trigonal NbZnF6 (P312) | r2SCAN | electron effective mass m*: 49.00 m_e
cubic SnLi6I8 (Fm-3m) | r2SCAN+rVV10 | electron effective mass m*: 0.43 m_e
monoclinic MoCaSr2O6 (P21/c) | r2SCAN | electron effective mass m*: 1.20 m_e
orthorhombic Fe2HoBaO5 (Pmma) | r2SCAN+U | electron effective mass m*: 1.20 m_e